| compound | system | theory | remark | BE of occupied level 1 (levels counted from the highest, degeneracies grouped) [eV] | BE of occupied level 2 (levels counted from the highest, degeneracies grouped) [eV] | BE of occupied level 3 (levels counted from the highest, degeneracies grouped) [eV] | BE of occupied level 4 (levels counted from the highest, degeneracies grouped) [eV] | BE of occupied level 5 (levels counted from the highest, degeneracies grouped) [eV] | BE of occupied level 6 (levels counted from the highest, degeneracies grouped) [eV] |
|---|---|---|---|---|---|---|---|---|---|
| gaseous GeH2(SiH3) | name: dihydrido(silyl)germanium | G0W0@ωB97X-D3(BJ)//ωB97X-D3(BJ) | not checked against measurements | 8.3 | 10.8 | 11.1 | 12.2 | 12.8 | 13.0 |
| gaseous Al(C5Me5)Me | name: methyl(pentamethylcyclopentadienyl)aluminium | G0W0@ωB97X-D3(BJ)//ωB97X-D3(BJ) | not checked against measurements | 5.8 | 8.0 | 8.3 | 10.0 | 10.6 | 11.8 |
| gaseous Rh(C5Me5)(CO)2 | name: dicarbonyl(pentamethylcyclopentadienyl)rhodium | G0W0@ωB97X-D3(BJ)//ωB97X-D3(BJ) | not checked against measurements | 6.8 | 8.0 | 8.8 | 9.0 | 9.7 | 9.8 |
| gaseous SnHI2 | name: hydridodiiodotin | G0W0@ωB97X-D3(BJ)//ωB97X-D3(BJ) | not checked against measurements | 8.5 | 9.8 | 10.1 | 10.4 | 10.8 | 11.3 |